Task: estimate the PET-OMAD-S (machine-learned potential) result for a neutral palladium vacancy (site 4 of 4) in Mg$_{2}$TaPd$_{9}$ in P4/mmm (24-atom simulation cell, with respect to the elemental phases).
Answer: energy of formation 2.0 eV

Task: estimate the r²SCAN result for a silicon substitutional on indium (site 1 of 8) in ordered InP$_{0.75}$As$_{0.25}$ in Pm (substitution level 1/16) (remark: doubtful: the moment doesn't fit the electron count, so bands are partly filled on this k-mesh).
Answer: M$_{tot}$ per cell 0.551 μ_B and largest local magnetic moment (spin contribution) 0.069 μ_B

Q: What does r²SCAN+D3(BJ) give for Hf$_{3}$SnSe$_{6}$Te$_{2}$ in Cm?
A: The V/N is 27 Å³/atom.

Q: What does LDA give for Ni$_{3}$ZnAl$_{2}$ in P4/mmm?
A: The N(E) within ~0.2 eV of E$_{F}$ is 0.462 states/eV per atom.

Q: What does PBEsol+DMFT give for a scandium substitutional on iron in rhombohedral BiFeO$_{3}$ (substitution level 1/8)?
A: The largest long-lived d-shell local moment in the paramagnetic state is 4.694 μ_B and the maximum instantaneous local moment of a d shell is 4.722 μ_B.

Q: What does r²SCAN give for the (010) surface plane of ordered Hf$_{0.5}$Zr$_{1.5}$N in Amm2 (3.8 Å thick film)?
A: The N(E) within ~0.2 eV of E$_{F}$ is 0.825 states/eV per atom.

Task: estimate the r²SCAN result for a neutral molybdenum-on-niobium antisite defect (site 2 of 3) in Nb$_{3}$W$_{3}$Mo in Cm (28-atom simulation cell, with respect to the elemental phases).
Answer: energy of formation -0.1 eV

Q: What does HSE06 give for the (001) surface plane of Ni$_{2}$Cu in I4$_{1}$/amd (5.2 Å thick film)?
A: The calculated band gap is 0.0 eV.